Calculated properties

Task: estimate the PBE+D3(BJ) result for rhombohedral ReSTe (R3m).
Answer: length of lattice vector a 3.237 Å, lattice parameter c 19.67 Å, D$_{calc}$ 9.651 g/cc, mean nearest-neighbor separation 2.500 Å and average interlayer distance d 6.557 Å

Q: What does EAM (force field) give for tetragonal Co$_2$FeNi (I-4m2)?
A: The B$_0$ is 161 GPa.

Q: What does DFT (LDA) give for the (0 0 1) face of NaCl-type SeSn (d$_{slab}$ = 8.9 Å)?
A: The specific surface energy is 0.37 J/m2.

Q: What does WC give for the (1 0 0) face of orthorhombic AuKS (Cmcm) (d$_{slab}$ = 12.5 Å)?
A: The specific surface energy is 0.27 J/m2.

Q: What does DFT-PBE give for GaSn (I-4m2)?
A: The density of states within about 0.4 eV of the Fermi energy is 0.515 states/eV per atom.

Q: What does DFT-PBEsol give for Ni2Al5 (P63/mmc)?
A: The heat of formation is -0.43 eV per atom.

Q: What does DFT-PBE give for a neutral missing aluminum atom (VAl) in orthorhombic Al$_2$CuMg (Cmcm) (32 atoms per supercell, pure elements as reference) (remark: doubtful: it includes the strain energy of another functional's geometry)?
A: The ΔE$_f$ is 1.65 eV.

Q: What does DFT-r2SCAN give for the (0 1 0) face of monoclinic Ge$_2$SeSnTe$_2$ (Cm) (d$_{slab}$ = 10.4 Å)?
A: The CBM depth below vacuum is 4.11 eV.

Q: What does DFT-PBEsol give for orthorhombic InN$_3$Sc$_2$ (Pmmm)?
A: The V/N is 11.7 Å3/atom.

Q: What does DFT-PBEsol give for the (1 1 1) face of cubic ThTl$_3$ (Pm-3m) (d$_{slab}$ = 5.5 Å)?
A: The calculated bandgap energy is 0.00 eV.
As measured, bulk ThTl3 (Pm-3m) has a band gap of 0 eV (a metal, no gap).

Task: estimate the DFT (LDA) result for trigonal HfSeTe (P3m1).
Answer: density of states within about 0.2 eV of the Fermi energy 0.245 states/eV per atom

Task: estimate the DFT (LDA) result for the (100) surface of Ga4AlSb5 (Imm2) (8.7 Å film).
Answer: CBM depth below vacuum 4.14 eV

Q: What does DFT-PBE give for the (10-11) face of ilmenite-type NaNbO$_3$ (R-3) (d$_{slab}$ = 17.9 Å)?
A: The VBM depth below vacuum is 6.51 eV.

Q: What does DFT-PBE give for rhombohedral Al$_2$GaInO$_6$ (R3) (remark: doubtful)?
A: The direction-averaged hole mass m$_h$ (harmonic mean) is 1.716 m₀.

Task: estimate the DFT-HSE06 result for a sheet of SnSiS2TeSe.
Answer: calculated bandgap energy 0.00 eV

Q: What does PBE+D3(BJ) give for monoclinic S$_5$Ta$_2$ (C2/m)?
A: The V/N is 20.1 Å3/atom.